Calculated properties

pristine W(110), bis(cyclopentadienyl)dihydridomolybdenum adsorbed on a full inhibitor layer of butanethiol (bound by BuSH → C4H9S* + ½ H2; 6.1 per nm²), less one molecule per cell,, cell footprint 1.48 nm² by r2SCAN+rVV10 (remark: the reference layer relaxed to a lower form) -> shortest distance from the molecule's H to an inhibitor's H 2.14 Å, height of the precursor's Mo above the undisturbed layer's top heavy atom 2.2 Å, net Bader charge of the adsorbed molecule 0.00 e